| Compound | Space group | System | Method | Remark | Result |
|---|---|---|---|---|---|
| GeS2 | P21/c | - | DFT-PBEsol | doubtful | hole eff. mass (directional harmonic avg.) 0.645 mₑ |
| ordered Cd₀.₆Hg₀.₄S | Imm2 | ε_biax = +1.5% in the (001) plane, all other strains zero | DFT (r2SCAN) | - | hole eff. mass (directional harmonic avg.) 0.234 mₑ; E_strained − E_unstrained 3.918 meV per atom; mean in-plane stress (negative in compression) 1.771 GPa |
| Ge₃Cl₂Br₄ | P3̄m1 | +2.4% biaxial strain parallel to (0001) | r2SCAN+rVV10 | - | hole eff. mass (directional harmonic avg.) 1.239 mₑ; E_strained − E_unstrained 4.700 meV per atom; mean in-plane stress (negative in compression) 1.157 GPa |
| ZnAl2Se2S2 | P-4 | - | TASK | - | hole eff. mass (directional harmonic avg.) 1.066 mₑ |